* reaction Ti(N(CH3)2)3Cp(g) + [AlCl3]2(g) + 3 H2(g) → TiAl(s) + AlCp(g) + 3/2 HN(CH3)2(g) + 3/2 CH3NCH2(g) + 6 HCl(g): r2SCAN+rVV10//rev-vdW-DF2 (remark: this method missed its lab check, putting depositions too far uphill) electronic reaction energy 12.25 eV, reaction free energy with each gas at 1 bar (200 °C) 8.32 eV, reaction free energy with each gas at 1 bar (300 °C) 7.55 eV, reaction free energy with each gas at 1 bar (400 °C) 6.79 eV
* reaction 19/16 Mo5Si3(s) + MoF5(g) → 37/16 Mo3Si(s) + 5/4 SiF4(g): RPBE//rev-vdW-DF2 (remark: this method missed its lab check, putting depositions too far uphill) electronic reaction energy -4.34 eV, reaction free energy with each gas at 1 bar (200 °C) -4.19 eV, reaction free energy with each gas at 1 bar (300 °C) -4.16 eV, reaction free energy with each gas at 1 bar (400 °C) -4.13 eV
* reaction Cu(hfac)(vtms)(g) + 1/2 CH3CH(CH3)OH(g) → Cu(s) + Hhfac(g) + vtms(g) + 1/2 CH3C(CH3)O(g), Hhfac: hexafluoroacetylacetone (enol), hfac: hexafluoroacetylacetonate, vtms: vinyltrimethylsilane, SiC5H12: rev-vdW-DF2 (remark: this method missed its lab check, putting depositions too far uphill) electronic reaction energy 0.34 eV, reaction free energy with each gas at 1 bar (200 °C) -0.65 eV, reaction free energy with each gas at 1 bar (300 °C) -0.84 eV, reaction free energy with each gas at 1 bar (400 °C) -1.02 eV
* the reaction 5 MoH2Cp2(g) + 3 SiH3CH3(g) → Mo5Si3(s) + 53/5 CpH(g) + 36/5 H2(g): rev-vdW-DF2 (remark: this method missed its lab check, putting depositions too far uphill) electronic reaction energy 0.26 eV, reaction free energy with each gas at 1 bar (200 °C) -6.57 eV, reaction free energy with each gas at 1 bar (300 °C) -7.94 eV, reaction free energy with each gas at 1 bar (400 °C) -9.29 eV
* reaction Ni(dmap)2(g) + 9/2 AlH3(N(CH3)3)(g) → NiAl3(s) + 3/2 AlH2(dmap)(g) + 1/2 Hdmap(g) + 9/2 N(CH3)3(g) + 5 H2(g), Hdmap: 1-dimethylamino-2-propanol, dmap: 1-dimethylamino-2-propoxide: RPBE//rev-vdW-DF2 (remark: this method missed its lab check, putting depositions too far uphill) electronic reaction energy -4.64 eV, reaction free energy with each gas at 1 bar (200 °C) -8.57 eV, reaction free energy with each gas at 1 bar (300 °C) -9.34 eV, reaction free energy with each gas at 1 bar (400 °C) -10.11 eV
* the reaction Zr(N(CH3)2)3Cp(g) + 4 SiH3Cl(g) → ZrSi2(s) + CpH(g) + 3 CH3NCH2(g) + 2 SiCl2(g) + 7 H2(g): r2SCAN+rVV10//rev-vdW-DF2 (remark: this method missed its lab check, putting depositions too far uphill) electronic reaction energy 7.72 eV, reaction free energy with each gas at 1 bar (200 °C) 1.99 eV, reaction free energy with each gas at 1 bar (300 °C) 0.95 eV, reaction free energy with each gas at 1 bar (400 °C) -0.09 eV
* reaction Pt(acac)2(g) + 6 NH3(g) → Pt(s) + 6 HCN(g) + 4 CO(g) + 13 H2(g), acac: acetylacetonate: rev-vdW-DF2 (remark: this method missed its lab check, putting depositions too far uphill) electronic reaction energy 18.02 eV, reaction free energy with each gas at 1 bar (200 °C) 4.27 eV, reaction free energy with each gas at 1 bar (300 °C) 2.08 eV, reaction free energy with each gas at 1 bar (400 °C) -0.13 eV
* reaction Ru(dmpd)2(g) + 3 HCHO(g) → Ru(s) + 2 CH3CCH(g) + 4 C2H2(g) + 3 CO(g) + 6 H2(g), dmpd: 2,4-dimethylpentadienyl: r2SCAN+rVV10//rev-vdW-DF2 (remark: this method missed its lab check, putting depositions too far uphill) electronic reaction energy 16.01 eV, reaction free energy with each gas at 1 bar (200 °C) 6.46 eV, reaction free energy with each gas at 1 bar (300 °C) 4.81 eV, reaction free energy with each gas at 1 bar (400 °C) 3.15 eV
* reaction WOCl4(g) + CH3OH(g) → W(s) + CO(g) + 1/2 O2(g) + 4 HCl(g): r2SCAN+rVV10//rev-vdW-DF2 (remark: this method missed its lab check, putting depositions too far uphill) electronic reaction energy 5.49 eV, reaction free energy with each gas at 1 bar (200 °C) 2.78 eV, reaction free energy with each gas at 1 bar (300 °C) 2.31 eV, reaction free energy with each gas at 1 bar (400 °C) 1.84 eV
* the reaction 3/7 Mo5Si3(s) + Si3H8(g) → 15/7 MoSi2(s) + 4 H2(g): r2SCAN+rVV10//rev-vdW-DF2 (remark: not checked against measurements) electronic reaction energy -2.49 eV, reaction free energy with each gas at 1 bar (200 °C) -3.85 eV, reaction free energy with each gas at 1 bar (300 °C) -4.09 eV, reaction free energy with each gas at 1 bar (400 °C) -4.35 eV
* the reaction CoH(PF3)4(g) + 1/4 HCHO(g) → Co(s) + 4 PF3(g) + 1/4 CH4(g) + 1/4 H2O(g): rev-vdW-DF2 (remark: this method missed its lab check, putting depositions too far uphill) electronic reaction energy 1.51 eV, reaction free energy with each gas at 1 bar (200 °C) -1.18 eV, reaction free energy with each gas at 1 bar (300 °C) -1.70 eV, reaction free energy with each gas at 1 bar (400 °C) -2.21 eV
* reaction Ru(C6H6)(chd)(g) + AlH(CH3)2(g) → RuAl(s) + 2 C6H6(g) + 1/2 H2(g) + 2 CH4(g), chd: 1,3-cyclohexadiene: rev-vdW-DF2 (remark: this method missed its lab check, putting depositions too far uphill) electronic reaction energy -4.09 eV, reaction free energy with each gas at 1 bar (200 °C) -5.40 eV, reaction free energy with each gas at 1 bar (300 °C) -5.67 eV, reaction free energy with each gas at 1 bar (400 °C) -5.93 eV